a learned potential run on amorphous Si18Sb7Se75 finished: ρ = 3.793 g/cm3, atom density = 31.37 atoms/nm³
r2SCAN+rVV10 run on amorphous Nb43Te57 oxide (remark: a learned potential made the glass) finished: ρ = 5.055 g/cm3, modulus of elasticity = 56.9 GPa, average number of nearest neighbors per cation = 4.80, average bond length = 1.964 Å, per-atom formation energy = -1.91 eV per atom